First-principles data

Compound; Symmetry; System; Method; Remark; Result
amorphous Ga2O3; -; "O atom (neighbours Ga at 1.78 Å (which has 3 O), Ga at 1.92 Å (5 O), Ga at 1.94 Å (5 O); 3.02 Å from the defect) at an O vacancy with one H 2.1 Å away (charge 0; as H on metal; the missing O was bonded to 3 Ga; the metals nearest to the vacant site are Ga at 1.1 Å, Ga at 1.8 Å, Ga at 3.0 Å, Ga at 3.5 Å and Ga at 3.7 Å)"; HSE06 on r²SCAN geometries; "a learned potential made the glass; this form is never the stable one in HSE06"; "s contribution to the local spin moment in the PAW sphere 0.005 electrons; on-site p spin magnetisation within the PAW radius 0.064 electrons"
HBr adsorbed on α-cristobalite SiO2(101) with 4.9 Si-H per nm²; -; coverage 0.61 per nm², intact; HSE06-D3//r²SCAN+rVV10; not checked against measurements; E_ads (negative for stable adsorption) -0.29 eV
zinc-blende gallium monophosphide; -; Mn_i migration, path: the lowest for long-range travel, charge +2; HSE06; not checked against measurements; "barrier height for migration 0.96 eV; volume of migration, defined as +∂Em/∂p 3.3 Å³; dE_m/dε for in-plane biaxial strain, (001) plane (ε > 0 in tension) -21 meV/%; lower limit over orientations of the slope of hopping barrier versus tensile strain, uniaxial loading along [110] -24 meV/%; max. dE_m/dε over orientations (uniaxial stress ∥ [110], tensile ε > 0) 4 meV/%"
Hf0.5Zr0.5O2:Ga (Pca2₁, 12.5% cation-site substitution, 3.12% of O sites vacant for charge balance); -; (001) film at 0% biaxial strain, one quasi-random Hf14Zr14Ga4O62 cell, lowest unconstrained path found for polarization reversal in 32 formula units; HSE06 on r²SCAN+rVV10 geometries; -; calculated band gap (at the transition state) 5.31 eV
amorphous In-Ga mixed oxide with a molar In-to-Ga ratio of 1:2; -; "In atom (bonded to 5 O and 1 H; to 5 O without the defect; 1.96 Å from the defect) at interstitial H (charge -1; as H on metal; nearest metals Ga at 1.8 Å, In at 2.0 Å, In at 2.1 Å, Ga at 3.0 Å and Ga at 3.6 Å)"; LAK on r²SCAN geometries; "such values missed their lab check, which had only other elements; a learned potential made the glass; usually not the lowest form at this charge; the sign means little, as η is near 1"; ¹¹⁵In quadrupole coupling C_Q (eQV_zz/h) 215 MHz
Si0.5Ge0.5(100), with OH on each dimer's Si and H on its Ge, on alternate sides of the row; -; "O atom (in CO; bonded to C) of reacted CO (inserted into a surface Ge-Si bond), coverage 0.82 per nm²"; r²SCAN ΔSCF on r²SCAN+rVV10 geometries; "one random arrangement of the alloy; other products may be lower; less sure, as electrons probably drifted into a level that the hole pulls down"; O 1s binding energy (referenced to the vacuum level of the adsorbate-free surface, calibrated to one measured line) 535.39 eV
4H-carborundum; P63mc, no. 186; P-on-C substitution next to a vanadium-on-Si substitution, 4H polytype, charge +1, spin 1/2, on the quasi-cubic site of C and the quasi-cubic site of Si, about Cs symmetry, nucleus: C with 3 Si at 1.87 to 1.91 Å and 1 V at 1.89 Å, 1.89 Å from the atom with the most spin; r²SCAN on HSE06 geometries; -; Voronoi spin population of the atom -0.046 electrons
β-Si3N4(10-10) (NH2: 4.5 nm⁻², NH: 4.5 nm⁻²); -; band of the Si-N stretch of NH2 bonded to Si (2 modes per cell) at the reacting site after the step N-H* + Hf(NMe2)4 → N-Hf(NMe2)3* + HNMe2, 1.3 nm² cell; PBEsol; the product may have lower forms; mean internuclear distance r of the bonds taking part in the stretch 1.741 angstrom
wurtzite GaN; P63mc; Mn on Ga's site next to a vacancy of N, charge +3, spin 2, about Cs symmetry, nucleus: Ga with 4 N at 1.92 to 1.98 Å, 2.97 Å from the atom with the most spin, mean of 2 alike; HSE06; -; "⁶⁹Ga quadrupole coupling constant 14.9 MHz; asymmetry parameter of the electric-field-gradient (EFG) tensor 0.63; Voronoi spin population of the atom 0.010 electrons; atomic s spin population ρs (PAW sphere) 0.002 electrons; spin-up minus spin-down p occupation in the atom's PAW sphere 0.005 electrons; d-projected spin magnetization within the atom's PAW sphere 0.002 electrons"
aqueous cleavage of the Si-H bond of Si(OSiH3)(SiH3)2-H (a cluster model of silicon's native oxide) by F⁻ with NH4⁺; -; 3 further explicit waters, etchant at 1 mol/L, its parts already together, associative path; LC-ωPBE-D3(BJ)/SMD//B3LYP-D4; this method missed its lab check; "Gibbs free energy barrier at 25 °C (largest rise from the reactants or any preceding minimum) 79.5 kJ/mol; log10 of the reaction rate per bond in 1/s from the Eyring equation at 25 °C with the preassociated etchant complex at 1 M -1.1"
amorphous Si2N2O with 1.7 NH2, 3.4 OH and 3.4 NH per nm²; -; C atom (bonded to O and 2 C) of intact adsorbed hexafluoroacetylacetone (enol), coverage 0.85 per nm²; r²SCAN on r²SCAN+rVV10 geometries; "one small patch, and a learned potential made the glass; the surface is metastable, as it has a lower form; at best metastable, as a reacted form is lower"; "ground-state q_Bader(C) 0.53 e; final-state Bader charge of C, including the core-hole charge -0.49 e; adsorbate's uptake of Bader electrons in response to core ionisation (overstates the charge transfer) 0.18"
O2 interstitial in amorphous InGaZnO4 with a low mass density of 4.75 g cm⁻³; -; Fermi level at the conduction band minimum, against O2 gas; DD-PBE0; "a learned potential made the glass; not checked against measurements, and a related check on crystals missed; without dispersion"; "standard deviation of the formation energy across sites adjacent to voids in charge state 0 0.01 eV; standard deviation of the formation energy across sites adjacent to voids in charge state -1 0.27 eV; standard deviation of the formation energy across sites adjacent to voids in charge state -2 0.34 eV"
ferroelectric orthorhombic hafnium dioxide; -; Y-on-Hf substitution next to an O-site vacancy, charge 0, spin 1/2, on the O site with 3 Hf at a mean 2.10 Å, about C1 symmetry, nucleus: O with 3 Hf at 2.07 to 2.16 Å and 1 Y at 3.01 Å, 4.76 Å from the atom with the most spin; r²SCAN on HSE06 geometries; the electron may be partly the host's own; Voronoi spin population of the atom 0.041 electrons
rhombohedral lanthanum aluminum oxide; -; C at an interstitial site, in the growth that favours it most, with chemical potentials relative to the elements of 0 eV for C; r²SCAN with HSE06 band edges; "a lower state may be missing; an unsure finite-size correction; not checked against measurements"; E_f(q = +4, EF = E_VBM) -3.34 eV
half-monolayer (2×1)-O structure on W(110), with O in threefold-coordinated hollows, after adsorbing Cl at an areal density of 7.1 × 10¹⁴ cm⁻²; -; 1.13 nm² cell; r²SCAN+rVV10; "a rebuilt layer, which a real surface needn't reach; from a provisional projection"; "bond-averaged ICOHP before surface treatment for the surviving backbonds to O and W of a surface W atom to which the treatment attaches 1 Cl -2.60 eV; post-modification mean ICOHP of intact back-bonds to O and W at surface W sites with 1 added Cl -2.40 eV"
the aqueous cleavage of the Si-Si bond of Si(SiH3)F2-SiH3 (a cluster model of silicon) by OH⁻; -; no further explicit waters, etchant at 1 mol/L, associative path; PBE0-D3(BJ)/SMD//B3LYP-D4; "this method missed its lab check; with so few waters the barrier may be far off"; "Gibbs free energy barrier at 25 °C (largest rise from the reactants or any preceding minimum) 34.7 kJ/mol; log10 of the Eyring rate constant per bond (s⁻¹) at 25 °C and 1 M etchant 6.7"
a-In–Ga–Zn–O with cation ratio In:Ga:Zn = 1:2:1; -; O atom (neighbours Ga at 1.83 Å (which has 4 O), Ga at 1.86 Å (4 O), In at 2.14 Å (6 O)), defect-free, quenched sample 6, 1 eV broadening, energy scale calibrated to ZnO's measured peak; r²SCAN with half a core hole; "such values missed their lab check; a learned potential made the glass"; "O K-edge onset energy (σ = 0.25 Mb) 532.39 eV; O K-edge absorption centroid position in the 528–548 eV window 539.21 eV; X-ray absorption peak energy Ep (O K edge, 1st of 2 peaks) 538.0 eV; energy position of oxygen K-edge XANES peak 2 of 2 539.8 eV"
a-In–Ga–Zn–O with cation ratio In:Ga:Zn = 2:1:1; -; metal atom (of those within 4 Å) whose 1s level changes most at an O vacancy (charge +2); HSE06 on r²SCAN geometries; "such values missed their lab check; a learned potential made the glass; most sites include a lasting rearrangement of the glass"; "gallium-71 quadrupolar coupling magnitude C_Q averaged across 5 sites where the atom is gallium 26.5 MHz; smallest magnitude of the ⁷¹Ga quadrupole coupling constant C_Q over 5 sites where the metal is Ga 12.6 MHz; ⁷¹Ga QCC magnitude (C_Q), max. of 5 sites where the metal is Ga 40.7 MHz; 1σ scatter in the magnitude of C_Q(⁷¹Ga) over 5 sites occupied by Ga 12.8 MHz"
Si-Si bond of SiF2-Si on an edge of an H-terminated ten-atom silicon cluster (a (100) surface model), oxidized by H2O2 in the presence of F⁻ in water; -; 3 further explicit waters, etchant at 1 mol/L, its parts already together, multistep oxidation; LC-ωPBE-D3(BJ)/SMD//B3LYP-D4; this method missed its lab check; "Gibbs energy change ΔG for forming the prereaction complex from the separated reactants at 25 °C 8.6 kJ/mol; ΔG of TS1 for Si-F bond formation at 25 °C with respect to the separate reactants 12.5 kJ/mol; Gibbs free energy of the intermediate (adduct) relative to the separated reactants at 25 °C -10.0 kJ/mol; Gibbs energy of the second transition state relative to the separated reactants (2 Si-O bonds form, Si-Si breaks, O-O breaks and 3 H transfers, 25 °C) 80.8 kJ/mol; ΔG(separated reactants → product complex) at 25 °C -520.3 kJ/mol"
clean platinum (111) surface; -; ordered monolayer of the phosphonic acid C12H24F3O3P (R-PO(OH)2 → RPO3H* + ½ H2, R = 12,12,12-trifluorododecyl), 4.28 molecules per nm², 2 per cell; rev-vdW-DF2; "this kind of calculation missed its lab check; such changes were mostly too negative"; work function change upon coating -0.21 eV
rutile germanium oxide; -; O-site vacancy, net spin 0 μB at charge +2 and 1 μB at charge +1; HISS; "one charge is never the lowest (negative U); such values missed their lab check"; "relaxation energy in charge state +2, from the equilibrium geometry of charge state +1 1.57 eV; dimensionless Huang–Rhys coupling constant S for the defect relaxing in charge state +2 from its charge +1 geometry 34; effective phonon energy ħΩ in charge state +2, along the +2/+1 configuration coordinate 41 meV; effective phonon energy ħΩ in charge state +1, along the +2/+1 configuration coordinate 46 meV; 0 K emission peak width (FWHM) for capture of a VBM hole by the +1 charge state 0.68 eV"
a-In–Ga–Zn–O with cation ratio In:Ga:Zn = 10:1:1; -; O atom (neighbours In at 2.13 Å (which has 6 O), In at 2.16 Å (6 O), In at 2.28 Å (6 O), In at 2.30 Å (6 O)), defect-free, quenched sample 6, 1 eV broadening, energy scale calibrated to ZnO's measured peak; LAK with a full core hole on r²SCAN geometries; "such values missed their lab check; a learned potential made the glass"; "O K-edge onset energy (σ = 0.25 Mb) 531.43 eV; O K-edge absorption centroid position in the 528–548 eV window 538.10 eV; X-ray absorption peak energy Ep (O K edge, 1st of 3 peaks) 533.3 eV; energy position of oxygen K-edge XANES peak 2 of 3 538.0 eV; position of the 3rd of 3 oxygen K-edge X-ray absorption peaks 540.0 eV"
the gas-phase dissociative ionization e⁻ + Si(CH2SiMe3)F3 → Si(CH2SiMe3)F2⁺ (rearranged) + F + 2 e⁻; -; -; CCSD(T)//ωB97X-D3(BJ); not checked against measurements; reaction threshold energy from thermochemistry at 0 K 12.68 eV
zinc-blende gallium monoarsenide; F-43m, no. 216; Os-on-Ga substitution, in its lowest form at each charge; DD-r²SCAN; -; "lowest eigenvalue of the elastic dipole tensor in charge state 0 (positive for lattice expansion) -3.1 eV; intermediate eigenvalue of the elastic dipole tensor in charge state 0 (positive for lattice expansion) -2.9 eV; highest principal component of the elastic dipole tensor, P_max (charge state 0, positive for expansion of the host) 2.9 eV"
H-Ge(110) surface with each top Ge atom singly terminated; -; etch step (*Ge)(*GeH)2Ge(NH2) + H2O(g) → (*Ge)(*GeH)Ge(NH2)(OH) + *GeH2 (H2O breaking the Ge-Ge chain bond), 1.36 nm² cell; RPBE//r²SCAN+rVV10; not checked against measurements; "energy of adsorption before reaction (negative = favourable) -0.12 eV; ΔE (separated reactants → product) 1.67 eV"
gaseous Zn(NEt2); -; name: (diethylamido)zinc; binary-encounter-Bethe (BEB) theory on G0W0 levels//ωB97X-D3(BJ); not checked against measurements; "total EI cross section (50 eV) 16.5 Å²; total EI cross section (70 eV) 17.5 Å²; total EI cross section (100 eV) 17.2 Å²; total EI cross section (200 eV) 14.1 Å²; total EI cross section (500 eV) 8.68 Å²; total EI cross section (1000 eV) 5.41 Å²"
amorphous In2O3; -; In atom (bonded to 6 O at 2.11 to 2.27 Å), defect-free, quenched sample 5; LAK on r²SCAN geometries; "such values missed their lab check, which had only other elements; a learned potential made the glass"; ¹¹⁵In quadrupole coupling C_Q (eQV_zz/h) -140 MHz
monoclinic ZrO2; P21/c; Fe on Zr's site, net spin 4 μB at charge 0 and 5 μB at charge -1; HSE06 + one-dimensional multiphonon theory; "the spin is unsure; the host also self-traps holes; from an extrapolated curve; near or past the s-wave limit, so it only shows fast capture; such values missed their lab check badly, and real capture can be far faster"; "σp(T = 300 K) for direct multiphonon capture of a hole at a defect of charge -1 3.1e-14 cm²; σp(T = 150 K) for direct multiphonon capture of a hole at a defect of charge -1 6.9e-14 cm²; σp(T = 450 K) for direct multiphonon capture of a hole at a defect of charge -1 1.9e-14 cm²; direct multiphonon hole capture coefficient at 300 K for the defect in charge state -1 2e-07 cm³/s; apparent activation energy Eσ for hole capture at charge -1, from the cross-section near 300 K -0.03 eV"
V_As near the Al2O3/As-terminated GaAs(001) interface; -; 0.7 Å into the GaAs from interface 1, the upper As-terminated (001) face of GaAs against Al2O3, at a site bonded to 2 Al + 2 Ga; HSE06; "one site in one model; the defect moves or rebonds away from this site"; "total spin magnetisation in charge state +1 0.00 μ_B; shortest Ga–Ga internuclear distance across the vacancy with defect charge q = +1 2.46 angstrom"
CH3CH2OH on Ir(111) with 2.9 preadsorbed PF3 per nm²; -; 1.03 nm² cell; RPBE//rev-vdW-DF2; the same calculation in rev-vdW-DF2 missed its lab check on clean surfaces; "adsorption energy (negative values indicate binding) -0.03 eV; change in adsorption energy relative to the clean surface (positive = weaker binding) -0.07 eV"
Si–N bond cleavage in water of the SiON model cluster Si(OSiH3)3–NHSiH3 by F⁻ accompanied by NH4⁺; -; 3 further explicit waters, etchant at 1 mol/L, its parts already together, associative path; ωB97M-V/SMD//B3LYP-D4; this method missed its lab check; "ΔEel(separated reactants → reactant complex) -35.0 kJ/mol; electronic energy of the Si–F bond-forming first transition state with respect to the separated reactants -38.0 kJ/mol; electronic energy change from the separated reactants to the first intermediate (adduct) -62.3 kJ/mol; electronic energy of the second transition state (hydrogen transfer) with respect to the isolated reactants -18.9 kJ/mol; Eel(INT2, adduct) − Eel(separated reactants) -46.7 kJ/mol; ΔE(TS3, Si–N cleavage) relative to isolated reactants -19.8 kJ/mol"
aqueous-phase deprotonation step [Sn(C2H3O2)(OH)3(H2O)2] → [Sn(C2H3O2)(OH)4(H2O)]⁻ + H⁺; -; ligand, in any protonation state: acetate; r²SCAN-D4/SMD//B3LYP-D4 with 12 explicit outer waters; "the same calculation in ωB97M-V/SMD missed its lab check; the method's mean absolute error on like measurements is 2.6 log units"; negative base-10 logarithm of the acid dissociation constant at 25 °C 3.4